First-principles data

- CGe2Si2Sn(100) slab in Imm2, slab thickness = 7.5 Å: PET-MAD-S 1.6 (machine-learned potential) γ_surf 1.25 J m-2
- NTiW(11-20) slab in P3m1, slab thickness = 7.5 Å: DFT (PBE) γ_surf 2.66 J m-2
- B2 IrAl in Pm-3m, (110) surface, 4.2 Å film: DFT (PBE) (remark: doubtful: it includes the strain energy of another functional's geometry) γ_surf 2.10 J m-2
- schiavinatoite (BNbO4), (110) surface plane, slab thickness = 4.4 Å: MACE-MPA-0 (machine-learned potential) γ_surf 1.26 J m-2
- CSi3(11-20) slab in R3m, slab thickness = 8.3 Å: DFT (PBE) (remark: doubtful: it includes the strain energy of another functional's geometry) γ_surf 0.87 J m-2
- Al3Rh(111) slab in Pm-3m, slab thickness = 11.1 Å: SevenNet-l3i5 (machine-learned potential) γ_surf 0.63 J m-2
- SnGe2SeTe2 in P3m1, (11-20) surface, 6.3 Å film: DFT (PBE) γ_surf 0.31 J m-2
- pyrite-type zinc diselenide(110) slab, slab thickness = 4.4 Å: MACE-MPA-0+D3(BJ) (machine-learned potential) γ_surf 0.48 J m-2
- ordered Hf0.5Zr0.5O2(001) slab in P2_1/c, slab thickness = 10.7 Å: vdW-DF2 (remark: doubtful: it includes the strain energy of another functional's geometry) γ_surf 1.48 J m-2
- B1 barium monoselenide(001) slab, slab thickness = 16.7 Å: PBE+D3 (remark: doubtful: it includes the strain energy of another functional's geometry) γ_surf 0.40 J m-2
- ZrAgZnC2 in I-4m2, (100) surface, 6.1 Å film: DFT (PBE) γ_surf 0.76 J m-2
- ordered Ga0.2Al0.8P0.8As0.2(11-20) slab in R3m, slab thickness = 3.9 Å: DFT-LDA (remark: doubtful: it includes the strain energy of another functional's geometry) γ_surf 0.82 J m-2
- dizirconium silicide (Zr2Si) in I4/mcm, (100) surface plane, slab thickness = 6.6 Å: DFT-LDA (remark: doubtful: it includes the strain energy of another functional's geometry) γ_surf 2.73 J m-2
- Ga2Al2P3As in Cm, (010) surface, 7.9 Å film: r2SCAN meta-GGA γ_surf 0.91 J m-2
- B1 indium monophosphide(110) slab, slab thickness = 5.9 Å: rev-vdW-DF2 γ_surf 0.90 J m-2; vs expt.: InP (F-43m): surface energy = 0.86 J/m² (single crystal, (110) face, indentation bend fracture)
- AuLi3(110) slab in Fm-3m, slab thickness = 6.6 Å: DFT (PBEsol) γ_surf 0.75 J m-2